First-principles data

- tetragonal PbSi [I-4m2]: PET-OMAD-S (machine-learned potential) formation energy from the elements 0.50 eV/atom